At the DFT (LDA) level, a sheet of WReS4 (+2% uniaxial strain in its plane, at right angles to a shortest lattice vector) shows a WF of 4.68 eV. At the DFT-PBEsol level, BiScO4 (I-4) shows a stiffness matrix element C33 of 16.46 GPa, a stiffness matrix element C44 of 3.03 GPa, a ν (Hill average) of 0.265, a longitudinal wave speed cL in a polycrystal of 2.124 km/s, a polycrystalline transverse sound velocity of 1.200 km/s and a Debye temperature from elastic constants of 133.0 K.